{"formula": "rhombohedral CrSn₃Se₆", "sg": "R3", "xc": "r²SCAN+rVV10", "modulus of the Cr atomic spin moment with SO coupling [Bohr magnetons]": 2.82, "net spin moment with SOC [μB per formula unit]": 2.19}
{"formula": "triclinic KBiMn₂Cl₈", "sg": "P1̄", "xc": "r²SCAN+U+rVV10", "modulus of the Mn atomic spin moment with SO coupling [Bohr magnetons]": 4.42}
{"formula": "monoclinic UNp₂Pu₃N₆", "sg": "C2/m", "xc": "r2SCAN meta-GGA", "modulus of the U atomic spin moment with SO coupling [Bohr magnetons]": 0.87, "modulus of the Np atomic spin moment with SO coupling [Bohr magnetons]": 2.60, "modulus of the Pu atomic spin moment with SO coupling [Bohr magnetons]": 4.17}
{"formula": "tetragonal HfFeGe", "sg": "I4/mmm", "xc": "r2SCAN meta-GGA", "modulus of the Fe atomic spin moment with SO coupling [Bohr magnetons]": 2.77, "net spin moment with SOC [μB per formula unit]": 2.60}
{"formula": "orthorhombic Cr₂FeIrN", "sg": "Pmm2", "xc": "r2SCAN meta-GGA", "modulus of the Fe atomic spin moment with SO coupling [Bohr magnetons]": 2.77}
{"formula": "VIr5Al4", "sg": "P4/mmm", "xc": "r2SCAN meta-GGA", "modulus of the V atomic spin moment with SO coupling [Bohr magnetons]": 0.99}
{"formula": "monoclinic LiNpBr₅", "sg": "C2/c", "xc": "r²SCAN+rVV10", "modulus of the Np atomic spin moment with SO coupling [Bohr magnetons]": 2.81}
{"formula": "cubic CrSbSe", "sg": "P2₁3", "xc": "r2SCAN meta-GGA", "modulus of the Cr atomic spin moment with SO coupling [Bohr magnetons]": 3.03, "net spin moment with SOC [μB per formula unit]": 3.00}
{"formula": "cubic MnRuPtAl", "sg": "F4̄3m", "xc": "r2SCAN meta-GGA", "modulus of the Mn atomic spin moment with SO coupling [Bohr magnetons]": 3.79}
{"formula": "tetragonal HfTi₂V", "sg": "P4/mmm", "xc": "r2SCAN meta-GGA", "modulus of the Hf atomic spin moment with SO coupling [Bohr magnetons]": 0.18, "modulus of the V atomic spin moment with SO coupling [Bohr magnetons]": 2.18}
{"formula": "FeIrP", "sg": "F-43m", "xc": "r2SCAN meta-GGA", "modulus of the Fe atomic spin moment with SO coupling [Bohr magnetons]": 2.02}
{"formula": "PuIClF", "sg": "R3m", "xc": "r²SCAN+rVV10", "modulus of the Pu atomic spin moment with SO coupling [Bohr magnetons]": 4.30, "net spin moment with SOC [μB per formula unit]": 4.84}
{"formula": "Sr2FeWO6", "sg": "P-1", "xc": "r²SCAN+U", "modulus of the Fe atomic spin moment with SO coupling [Bohr magnetons]": 3.47}
{"formula": "monoclinic ordered TiTa₁.₅Nb₀.₅", "sg": "P2₁/m", "xc": "r2SCAN meta-GGA", "modulus of the Ta atomic spin moment with SO coupling [Bohr magnetons]": 0.13}
{"formula": "monoclinic Na₂UHf₂Te₆", "sg": "C2/m", "xc": "r²SCAN+rVV10", "modulus of the U atomic spin moment with SO coupling [Bohr magnetons]": 2.44, "net spin moment with SOC [μB per formula unit]": 3.09}
{"formula": "monoclinic CeTh₅N₆", "sg": "C2/m", "xc": "r2SCAN meta-GGA", "modulus of the Ce atomic spin moment with SO coupling [Bohr magnetons]": 0.67}
{"formula": "orthorhombic Mn₂PuS₄", "sg": "Cmcm", "xc": "r2SCAN meta-GGA", "modulus of the Mn atomic spin moment with SO coupling [Bohr magnetons]": 4.11, "modulus of the Pu atomic spin moment with SO coupling [Bohr magnetons]": 4.46, "net spin moment with SOC [μB per formula unit]": 13.83}
{"formula": "MgCu2-type NpNi₂", "xc": "r2SCAN meta-GGA", "modulus of the Np atomic spin moment with SO coupling [Bohr magnetons]": 3.19}
{"formula": "monoclinic C₄H₈Cl₂NpO₃", "sg": "C2/c", "xc": "r²SCAN+rVV10", "modulus of the Np atomic spin moment with SO coupling [Bohr magnetons]": 0.71}
{"formula": "tetragonal Mn₂Pt₆Zn", "sg": "P4₂/mnm", "xc": "r2SCAN meta-GGA", "modulus of the Mn atomic spin moment with SO coupling [Bohr magnetons]": 3.97}
{"formula": "tetragonal HfMn₃Pt₁₂", "sg": "P4/mmm", "xc": "r2SCAN meta-GGA", "modulus of the Mn atomic spin moment with SO coupling [Bohr magnetons]": 4.08, "net spin moment with SOC [μB per formula unit]": 13.67}
{"formula": "tetragonal Ce₂FePt₃Si₄", "sg": "P4̄m2", "xc": "r2SCAN meta-GGA", "modulus of the Ce atomic spin moment with SO coupling [Bohr magnetons]": 0.81, "modulus of the Fe atomic spin moment with SO coupling [Bohr magnetons]": 2.52}
{"formula": "tetragonal Rh₂CoSb", "xc": "r2SCAN meta-GGA", "modulus of the Rh atomic spin moment with SO coupling [Bohr magnetons]": 0.19, "modulus of the Co atomic spin moment with SO coupling [Bohr magnetons]": 1.97, "net spin moment with SOC [μB per formula unit]": 2.21}
{"formula": "orthorhombic Hf₂Co₂Sn", "sg": "Cmmm", "xc": "r2SCAN meta-GGA", "modulus of the Co atomic spin moment with SO coupling [Bohr magnetons]": 0.95}